DFT results

Calculations on Ba3In2Si2 (Immm, no. 71) with r2SCAN yield a ħω_p (intraband, unscreened) of 2.09 eV, a lowest unscreened intraband plasma energy over electric-field directions of 0.68 eV, a ħω of the lowest plasmon of 10.29 eV, an interband absorption edge of 0.31 eV, a solar absorptance of an opaque sample of 59 % and a luminous transmittance T_lum for a 10 nm thin film of 30 %.
With r2SCAN, we obtain for V6AlSn (Pm-3, no. 200) a ħω_p (intraband, unscreened) of 2.00 eV, a ħω of the lowest plasmon of 18.63 eV, a solar absorptance of an opaque sample of 42 %, a luminous transmittance T_lum for a 10 nm thin film of 16 % and an average interband dielectric loss factor ε″ over the 800–2500 nm band of 42.
Calculations on Mn6NiPt (P4/mmm, no. 123) with r2SCAN yield a ħω_p (intraband, unscreened) of 4.10 eV, a lowest unscreened intraband plasma energy over electric-field directions of 3.65 eV, a ħω of the lowest plasmon of 11.56 eV, a solar absorptance of an opaque sample of 46 %, a luminous transmittance T_lum for a 10 nm thin film of 20 % and a hyperbolic window width of 0.00 eV.
Calculations on NiPdTaTe3 (P21/m, no. 11) with r²SCAN+rVV10 yield a ħω_p (intraband, unscreened) of 2.18 eV, a lowest unscreened intraband plasma energy over electric-field directions of 0.70 eV, a ħω of the lowest plasmon of 17.39 eV, a solar absorptance of an opaque sample of 58 %, a luminous transmittance T_lum for a 10 nm thin film of 33 % and a hyperbolic window width of 0.00 eV.